Simulation summary

Crystal  Space group  System  Functional  Remark  Result
Cu  Fm-3m  cleavage through a sheet of La on Cu sites in the (111) plane, 4.52 La per nm² or 1 per 4 primitive cells of the plane, neutral cell, cut between atomic planes 2.06 Å apart  PBEsol on rescaled r2SCAN geometries  not checked against measurements; the guests by themselves already part the crystal  relaxed work of separation (both faces together) 1.522 J/m²
amorphous InGaZnO4 (cooled at 270 K/ps)  -  O atom (bonded to 2 In and 1 Zn; 2.80 Å from the defect) at an O vacancy holding one H (charge -1; as H on metal; the missing O was bonded to 1 In, 1 Ga and 2 Zn; nearest metals Ga at 1.9 Å, Zn at 2.4 Å, Zn at 2.5 Å, In at 2.9 Å and Ga at 3.4 Å)  HSE06 on r2SCAN geometries  such values missed their lab check; a learned potential made the glass; it may ionize in a larger cell; metals trap two of the electrons, and in HSE06 such forms are almost never as stable as charge +1  quadrupole coupling C_Q of ¹⁷O 5.70 MHz
single Ge_Si defect 3.1 Å beneath the Si-terminated PtSi(011) surface  -  cell edges b₀ < a₀ < c₀  r2SCAN+rVV10 on rescaled rev-vdW-DF2 geometries  the same calculation in rev-vdW-DF2 missed its lab check on pure metals  substitution energy (Ge taken from solid Ge, Si returned to solid Si) 0.57 eV; segregation energy (from the like site 5.1 Å deep, negative if this site is favored) 0.10 eV
amorphous In-Zn oxide (In:Zn = 2:1)  -  O atom (bonded to 2 In and 2 Zn; 2.71 Å from the defect) at interstitial H (charge -1; as H on metal; nearest metals Zn at 1.6 Å, Zn at 1.7 Å, In at 3.0 Å, Zn at 3.3 Å and In at 3.4 Å)  HSE06 on r2SCAN geometries  such values missed their lab check; a learned potential made the glass; usually not the lowest form at this charge  quadrupole coupling C_Q of ¹⁷O 1.20 MHz